Computed values

low-density a-InGaZnO4 (ρ = 4.75 g/cm³), In atom (bonded to 4 O; to 5 O without the defect; 2.45 Å from the defect) at an O vacancy (charge 0; the missing O was bonded to 2 In and 1 Ga; nearest metals Ga at 1.6 Å, In at 1.8 Å, In at 2.4 Å, Ga at 3.4 Å and In at 3.6 Å)
functional: r²SCAN
remark: such values missed their lab check, which had only other elements; a learned potential made the glass
C_Q(¹¹⁵In): -205 MHz
EFG tensor asymmetry: 0.50